| Crystal | Symmetry | System | Theory | Remark | Result | lab value |
|---|---|---|---|---|---|---|
| indium aluminum antimonide (In5AlSb6) | P3m1, #156 | neutral v_Sb (site 2 of 6), 36-atom cell, from the pure elements | DFT (r2SCAN) | doubtful | formation enthalpy 2.58 eV | - |
| SiC | R3m | sheet, 1 layer | HISS | - | calculated smallest direct gap 3.804 eV; directional harmonic mean hole mass ⟨1/mh*⟩⁻¹ 0.480 mₑ | bulk SiC (3C, F-43m): smallest direct gap = 6.0 eV (298 K) |
| zirconium oxide (Zr3O) | R-3c, #167 | (10-10) facet, 6.5 Å film | DFT (r2SCAN) | - | avg. NN distance rNN 2.190 Å; distance between the top and bottom atomic planes of the slab 4.759 Å; shortest nearest-neighbor distance 2.078 Å | - |
| Ta-Pt compound TaPt | Pmma, #51 | (100) facet, 11.5 Å film | hybrid DFT (HSE06) | - | calculated electronic band gap 0.00 eV | bulk TaPt (phase not stated): band gap = 0 eV (a metal, no gap) |
| triclinic copper(II) tungstate (100) surface | - | 13.9 Å film | DFT-PBEsol | not the ground state; doubtful | WF 5.37 eV | - |
| cesium actinium sulfide (CsAcS2) | R-3m, #166 | (11-20) facet, 6.6 Å film | HLE17 | - | ionization energy 4.60 eV | - |
| palladium silicide (Pd13Si2) | P-1, #2 | - | DFT-PBEsol | - | calculated electronic band gap 0.00 eV | - |
| Cu2Np2RbCsS6 | Amm2, #38 | - | DFT-PBEsol | - | heat of formation -1.15 eV/atom | - |